Computed values

With GGA-PBEsol, we obtain for Mn substituting for Hg in Cu2HgSnTe4 (I-42m) (1 in 4) a substitutional energy of 0.54 eV. With r2SCAN+D3(BJ), we obtain for VMo2TaS8 (P3m1) a length of lattice vector a of 3.211 Å and a c-axis length of 24.44 Å. Calculations on the (110) surface of Cu4As (I4/m) (8.2 Å film) with GGA-PBEsol yield a theoretical bandgap energy of 0.00 eV. Calculations on Y₂LaMg₅ (I4/mmm) with HSE (remark: doubtful: it includes the strain energy of another functional's geometry) yield a formation energy of -0.15 eV per atom. With r²SCAN, we obtain for a (1 1 0)-oriented Al₃IrFe₂ surface (P4/mmm) (4.1 Å slab) a theoretical bandgap energy of 0.00 eV. With PET-OMat-S (machine-learned potential), we obtain for Hg_Al in AlAuTi (F-43m) (1-in-8 replacement) a substitutional energy of 1.35 eV. Calculations on the (100) surface of Sr2ScO3F (P4/nmm) (10.1 Å film) with GGA-PBEsol yield a theoretical minimum direct energy gap of 3.097 eV. Calculations on Ga substituting for Sn (site 2 of 3) in La2PdCu3Sn4 (C222) (1 in 12) with GGA-PBEsol yield a substitutional energy of -0.01 eV.